Simulation summary

Si dangling bond (two C, one N back bonds) with the Si exchanged for P, near the nitrided SiO2–4H-SiC(11-20) interface, 0.7 Å from interface 2, 4H-SiC side
functional: r²SCAN
remark: one site in one model; shallow levels aren't counted
equilibrium defect charge at EF − EV = 0, referenced to the 4H-SiC valence band: 1 e
equilibrium defect charge with EF aligned to the bottom of the conduction band of 4H-SiC: 0.00 e